First-principles data

When Fr2SnBrCl5 in I4mm is calculated with r2SCAN+rVV10, the energy separation between the two highest valence bands is 0.00 eV.
When orthorhombic K2CuCl3 (potassium trichlorocuprate(I)) in Pnma, No. 62 is calculated with r2SCAN+rVV10, the energy separation between the two highest valence bands is 0.00 eV.
We ran r2SCAN+rVV10 on monoclinic NbSeI3 in C2/c, No. 15 and found that its energy separation between the two highest valence bands is 0.00 eV.
When CaY2Se4 in Imma is calculated with r2SCAN+rVV10, the energy separation between the two highest valence bands is 0.02 eV.